Computed values

crystal; symmetry; system; method; scalar surface stress ½ Tr f (positive if tensile) [N/m]
Mn3Nb2Ta; P4/mmm; (100) face, a half layer of Mn termination above TaNb2; r²SCAN; 2.8
Ba3SrBiO6; R-3; (10-11) surface, ending in half a plane of Bi over O and BaO; r²SCAN; 0.0
Ag2S4SrTi; I222; (001) face, Ag termination above 2 S; r²SCAN; 1.4
CuC4ONH7Cl; C2/m; (010) face, 2 H termination above Cl; r²SCAN+rVV10; 0.0
Rh3Sn5Tb2; Cmc21; (010) face, Rh termination above Sn and Sn; r²SCAN; 1.4
OSeTe; P21/m; (10-1) face, Te termination above O; r²SCAN+rVV10; -0.1
C2NdNi; Amm2; (100) face, a half layer of Nd termination above NiC2; r²SCAN; 1.0
TiTaC2; R-3m; (10-11) surface, ending in half a plane of Ti over C; r²SCAN; 0.3
Yb4As3; I-43d; (100) surface, ending in half a plane of As over 2 Yb; r²SCAN+rVV10; 0.5
Ni5Pt2; C2/m; (31-1) face, Ni5Pt2 termination above Ni5Pt2; r²SCAN; 2.5
BaTiO3 (barium titanate); C2221; (010) face, 2 O termination above Ba2Ti2O2; r²SCAN; 0.4
Al9Ni2Sr; P6/mmm; (10-10) face, a half layer of SrAl termination above 2 Al; r²SCAN; 1.4
Mn8N; I4/mmm; (101) face, a half layer of N termination above 3 Mn; r²SCAN; 0.8
NiSi2; Cmce; (001) surface, ending in half a plane of Si over Si; r²SCAN; -0.9
C4Hf3Nb; R-3m; (01-18) face, C4Hf3Nb termination above C4Hf3Nb; r²SCAN; 3.1
EuSi6; Cmcm; (100) face, EuSi6 termination above EuSi6; r²SCAN; -0.7